Computed values

PBEsol gives the (110) surface of TiVRhGa [F-43m] (10.8 Å film) a work function Φ of 4.52 eV.

PET-OMat-S+D3(BJ) (machine-learned potential) gives a nanosheet of rhombohedral HTe2V [R3m] (1 layer) a cleavage energy Ecl of 0.61 J/m².

PBEsol predicts that the (11-20) surface plane of rhombohedral F2NiPt [R-3m] (4.2 Å film) has a work function Φ of 5.02 eV.

LDA predicts that the (001) surface plane of orthorhombic SiTaV [Pnma] (11.8 Å film) has a work function Φ of 4.35 eV.

PBEsol predicts that a neutral Ag monovacancy (next to 6 Ag, 5 Au and 1 Pt) in triclinic Ag4Au3Pt [P-1] (32-atom cell, from the pure elements) has a defect formation enthalpy ΔHf of 0.83 eV.

HSE06 gives the (001) surface plane of monoclinic N7Sc5Y2 [C2/m] (14.3 Å film) an ionization potential (IP) of 4.43 eV.

r²SCAN gives the (001) surface plane of tetragonal Ir2Zr [I41/amd] (12.3 Å film) an average nearest-neighbour interatomic distance of 2.754 Å, a geometric slab thickness excluding atomic radii of 10.09 Å and a smallest interatomic separation of 2.736 Å.

HSE06 gives neutral Ti in an interstitial position in orthorhombic Cd2SnO4 (cadmium stannate) [Pbam] (28-atom cell) a computed maximum bandgap in the neighbourhood of the Fermi energy of 1.102 eV and a computed HOMO-LUMO gap of 0.329 eV.